Simulation summary

zb-AlN:Li,Hf with Li on 12.5% and Hf on 25% of cation sites, stress-free, one quasi-random Al30Hf12Li6N48 cell by r2SCAN+rVV10 (remark: not checked against measurements) -> lattice constant a 4.535 Å